Q: What does r2SCAN give for BaLa<sub>2</sub>MgO<sub>5</sub> (Immm)?
A: The K<sub>0</sub> is 116 GPa.